compound & space group & system & functional & result \\
\hline
AgAuI$_{6}$ & P$\bar{1}$ & 197Au Mössbauer spectroscopy & r2SCAN+rVV10 & electric quadrupole splitting at the gold nucleus 0.89 mm/s; electric field gradient (EFG) V$_{zz}$ at gold nuclei 8.14 ×10²¹ V/m²; η$_{Q}$(Au) 0.42 \\
Ca$_{2}$IrCu$_{3}$Ga$_{4}$ & P$\bar{4}$m2 & 193Ir Mössbauer spectroscopy & r²SCAN & electric quadrupole splitting at the iridium nucleus -0.77 mm/s; electric field gradient (EFG) V$_{zz}$ at iridium nuclei -4.96 ×10²¹ V/m²; η$_{Q}$(Ir) 0.00 \\
BaAu$_{2}$SnBi & I$\bar{4}$m2 & 197Au Mössbauer spectroscopy & r2SCAN+rVV10 & electric quadrupole splitting at the gold nucleus -1.59 mm/s; electric field gradient (EFG) V$_{zz}$ at gold nuclei -15.0 ×10²¹ V/m²; η$_{Q}$(Au) 0.02 \\
BaIr$_{2}$Al$_{9}$ & P6/mmm & 193Ir Mössbauer spectroscopy & r²SCAN & electric quadrupole splitting at the iridium nucleus -1.55 mm/s; electric field gradient (EFG) V$_{zz}$ at iridium nuclei -10.1 ×10²¹ V/m²; η$_{Q}$(Ir) 0.00 \\
Sr4NiAu & C2/c & 197Au Mössbauer spectrum & r²SCAN & electric quadrupole splitting at the gold nucleus 0.89 mm/s; electric field gradient (EFG) V$_{zz}$ at gold nuclei 8.34 ×10²¹ V/m²; η$_{Q}$(Au) 0.12 \\
Ca$_{3}$Mg$_{2}$Au$_{2}$P$_{4}$ & P$\bar{3}$m1 & 197Au Mössbauer spectroscopy & r²SCAN & electric quadrupole splitting at the gold nucleus 5.67 mm/s; electric field gradient (EFG) V$_{zz}$ at gold nuclei 53.4 ×10²¹ V/m²; η$_{Q}$(Au) 0.00 \\
TiNiPdAu & I$\bar{4}$m2 & 197Au Mössbauer spectroscopy & r²SCAN & electric quadrupole splitting at the gold nucleus -2.03 mm/s; electric field gradient (EFG) V$_{zz}$ at gold nuclei -19.1 ×10²¹ V/m²; η$_{Q}$(Au) 0.00 \\
MnCu6Au2 & C2/m & 197Au Mössbauer spectrum & r²SCAN & electric quadrupole splitting at the gold nucleus 0.65 mm/s; electric field gradient (EFG) V$_{zz}$ at gold nuclei 5.62 ×10²¹ V/m²; η$_{Q}$(Au) 0.74 \\
LaAuSbS & R$\bar{3}$m & 197Au Mössbauer spectroscopy & r2SCAN+rVV10 & electric quadrupole splitting at the gold nucleus 2.09 mm/s; electric field gradient (EFG) V$_{zz}$ at gold nuclei 19.7 ×10²¹ V/m²; η$_{Q}$(Au) 0.00 \\
Pt$_{3}$AuZn$_{6}$ & P2$_{1}$/m & 197Au Mössbauer spectroscopy & r²SCAN & electric quadrupole splitting at the gold nucleus -1.05 mm/s; electric field gradient (EFG) V$_{zz}$ at gold nuclei -9.86 ×10²¹ V/m²; η$_{Q}$(Au) 0.07 \\
Cs$_{3}$AuPo & P6$_{3}$/m & 197Au Mössbauer spectroscopy & r2SCAN+rVV10 & electric quadrupole splitting at the gold nucleus -5.67 mm/s; electric field gradient (EFG) V$_{zz}$ at gold nuclei -53.5 ×10²¹ V/m²; η$_{Q}$(Au) 0.00 \\
Sr$_{2}$CuAu$_{6}$Si & R$\bar{3}$m & 197Au Mössbauer spectroscopy & r²SCAN & electric quadrupole splitting at the gold nucleus -2.84 mm/s; electric field gradient (EFG) V$_{zz}$ at gold nuclei -26.6 ×10²¹ V/m²; η$_{Q}$(Au) 0.17 \\
La2Ir2Ga & C2/c & 193Ir Mössbauer spectrum & r²SCAN & electric quadrupole splitting at the iridium nucleus 6.31 mm/s; electric field gradient (EFG) V$_{zz}$ at iridium nuclei 37.8 ×10²¹ V/m²; η$_{Q}$(Ir) 0.72 \\
KAuPSe2S & C2/m & 197Au Mössbauer spectrum & r2SCAN+rVV10 & electric quadrupole splitting at the gold nucleus -5.05 mm/s; electric field gradient (EFG) V$_{zz}$ at gold nuclei -47.6 ×10²¹ V/m²; η$_{Q}$(Au) 0.05 \\
RhAuBi$_{6}$ & C2/m & 197Au Mössbauer spectroscopy & r2SCAN+rVV10 & electric quadrupole splitting at the gold nucleus 0.35 mm/s; electric field gradient (EFG) V$_{zz}$ at gold nuclei 3.27 ×10²¹ V/m²; η$_{Q}$(Au) 0.23 \\
La2IrPd & P21/m & 193Ir Mössbauer spectrum & r²SCAN & electric quadrupole splitting at the iridium nucleus -2.43 mm/s; electric field gradient (EFG) V$_{zz}$ at iridium nuclei -14.5 ×10²¹ V/m²; η$_{Q}$(Ir) 0.72 \\
RbPbIrBr$_{6}$ & P$\bar{3}$1c & 193Ir Mössbauer spectroscopy & r2SCAN+rVV10 & electric quadrupole splitting at the iridium nucleus 0.27 mm/s; electric field gradient (EFG) V$_{zz}$ at iridium nuclei 1.74 ×10²¹ V/m²; η$_{Q}$(Ir) 0.00 \\
LaNiAuGe2 & I-4m2 & 197Au Mössbauer spectrum & r²SCAN & electric quadrupole splitting at the gold nucleus -0.13 mm/s; electric field gradient (EFG) V$_{zz}$ at gold nuclei -1.20 ×10²¹ V/m²; η$_{Q}$(Au) 0.00 \\
Mn4Au2CN & P-3m1 & 197Au Mössbauer spectrum & r²SCAN & electric quadrupole splitting at the gold nucleus -0.96 mm/s; electric field gradient (EFG) V$_{zz}$ at gold nuclei -8.25 ×10²¹ V/m²; η$_{Q}$(Au) 0.79 \\
ScZrRhAu & P4mm & 197Au Mössbauer spectrum & r²SCAN & electric quadrupole splitting at the gold nucleus -0.98 mm/s; electric field gradient (EFG) V$_{zz}$ at gold nuclei -9.22 ×10²¹ V/m²; η$_{Q}$(Au) 0.00 \\
LaNiIrAs$_{2}$ & P4/nmm & 193Ir Mössbauer spectroscopy & r²SCAN & electric quadrupole splitting at the iridium nucleus -1.19 mm/s; electric field gradient (EFG) V$_{zz}$ at iridium nuclei -7.71 ×10²¹ V/m²; η$_{Q}$(Ir) 0.00 \\
Ti$_{2}$Pd$_{3}$Au$_{3}$ & R32 & 197Au Mössbauer spectroscopy & r²SCAN & electric quadrupole splitting at the gold nucleus -2.15 mm/s; electric field gradient (EFG) V$_{zz}$ at gold nuclei -20.3 ×10²¹ V/m²; η$_{Q}$(Au) 0.00 \\
Cu$_{4}$Au$_{4}$Ga & I4/mmm & 197Au Mössbauer spectroscopy & r²SCAN & electric quadrupole splitting at the gold nucleus 0.75 mm/s; electric field gradient (EFG) V$_{zz}$ at gold nuclei 7.04 ×10²¹ V/m²; η$_{Q}$(Au) 0.11 \\
IrSe$_{2}$ & P$\bar{1}$ & 193Ir Mössbauer spectroscopy & r2SCAN+rVV10 & electric quadrupole splitting at the iridium nucleus -3.27 mm/s; electric field gradient (EFG) V$_{zz}$ at iridium nuclei -21.1 ×10²¹ V/m²; η$_{Q}$(Ir) 0.18 \\